{"compound": "In2Ta3S6", "space_group": "R32", "method": "DFT (r2SCAN)", "density of states at the Fermi level with spin-orbit coupling [per eV per atom]": 0.24}
{"compound": "TmOsB2", "space_group": "Pnma", "method": "DFT (r2SCAN)", "density of states at the Fermi level with spin-orbit coupling [per eV per atom]": 0.31}
{"compound": "Sr2IrPtIn4", "space_group": "Amm2", "method": "DFT (r2SCAN)", "density of states at the Fermi level with spin-orbit coupling [per eV per atom]": 0.42}
{"compound": "Sr3Zn3Bi", "space_group": "P63/m", "method": "DFT (r2SCAN)", "density of states at the Fermi level with spin-orbit coupling [per eV per atom]": 0.40}
{"compound": "Mg3Pt2Ga3", "space_group": "Cmcm", "method": "DFT (r2SCAN)", "density of states at the Fermi level with spin-orbit coupling [per eV per atom]": 0.35}
{"compound": "Ni2Cu3Au2", "space_group": "C2/m", "method": "DFT (r2SCAN)", "density of states at the Fermi level with spin-orbit coupling [per eV per atom]": 0.45}
{"compound": "Ca2Ag3Al4Sn", "space_group": "P-4m2", "method": "DFT (r2SCAN)", "density of states at the Fermi level with spin-orbit coupling [per eV per atom]": 0.36}
{"compound": "BiSn4Te2Se", "space_group": "P2/m", "method": "r²SCAN+rVV10", "density of states at the Fermi level with spin-orbit coupling [per eV per atom]": 0.38}